According to MACE-MPA-0 (machine-learned potential), BiSnAu3Sb (space group Cmcm, orthorhombic) (remark: doubtful: the cell and its end members may not have kept one structure) has an enthalpy of mixing ΔH_mix from the I4/mmm end members Au3SnSb2 and Au3SnBi2 of 5.087 meV per atom.